Formula, Space group, System, Functional, Remark, Result
W17O47, P2/m, -, optB88-vdW//rev-vdW-DF2, not checked against measurements; its phonons are doubtful; open d shells are described poorly without a U, "heat of formation at 298 K from solid tungsten and O2 gas at 1 bar, with harmonic phonons -2.362 eV atom⁻¹"
gas-phase dissociative electron attachment e⁻ + chd → C6H7 (SMILES [CH]1C=CC=CC1) + H⁻, -, "parent molecule: 1,3-cyclohexadiene", r2SCAN-D4//ωB97X-D3(BJ), not checked against measurements, thermodynamic energy threshold E_thr at 0 K 2.18 eV
one Ta atom filling a single Ru vacancy 1.3 Å beneath the Al-terminated (100) facet of RuAl, -, -, RPBE on rescaled rev-vdW-DF2 geometries, the same calculation in rev-vdW-DF2 missed its lab check on pure metals, E_f(Ta_Ru) with respect to solid Ta and Ru 1.48 eV; E_segr from a like site at 4.3 Å depth to this site (negative if exothermic) 1.03 eV
zirconium carbide ZrC, Fm-3m, Ru atom occupying a Zr lattice site (Ru_Zr), RPBE on r2SCAN geometries, not checked against measurements, "Ru impurity formation energy, referenced to bulk Ru and bulk Zr 4.07 eV"
"β-Si3N4(0001) with 6.0 OH and 6.0 NH per nm², carrying the product of O-H* + Ru(tmm)(CO)3 → O-Ru(CO)3(tmm·H)*", -, "reaction Ru(CO)3(tmm·H)* + H2 → Ru(CO)2(tmm·H)(H2)* + CO, 1.50 nm² cell, gas at 10 Pa", transition-state theory on optB88-vdW//r2SCAN+rVV10, not checked against measurements; a lower path may exist; the ligand could probably leave far faster unaided; the slab has a lower form, "log10 of net reaction events per site per second at 150 °C, disregarding competing reactions -6.8; log10 of net reaction events per site per second at 250 °C, disregarding competing reactions -4.4; log10 of net reaction events per site per second at 350 °C, disregarding competing reactions -2.8; log10 of net reaction events per site per second at 450 °C, disregarding competing reactions -1.6"
InGaZnO4, P2/m, "Tc on Ga's site, with its cations ordered, in its lowest form at each charge", HSE, not checked against measurements, "ΔV_rel (q = +1, E_F = E_V) 7.4 Å³; defect relaxation volume in charge state +1 at E_F = E_CBM 11.1 Å³"
gas-phase reaction Si(OMe)3(dmae) → Si(OMe)3 + dmae, -, dmae: 2-dimethylaminoethoxo, a collision-limit estimate on ωB97M-V//PBE0-D3(BJ), not checked against measurements, "log10 k_∞ (s⁻¹), upper bound, 200 °C -37.1; log10 k_∞ (s⁻¹), upper bound, 300 °C -26.9; log10 k_∞ (s⁻¹), upper bound, 400 °C -19.8"
gaseous VF3, -, name: vanadium trifluoride, binary-encounter-Bethe (BEB) theory on Hartree-Fock orbitals with an ωB97M-V threshold, not checked against measurements; Hartree-Fock's electronic state may differ from DFT's, total ionisation cross section σ_ion for 100 eV electrons 5.69 Å²; total ionisation cross section σ_ion for 200 eV electrons 5.42 Å²; total ionisation cross section σ_ion for 500 eV electrons 3.70 Å²; total ionisation cross section σ_ion for 1000 eV electrons 2.39 Å²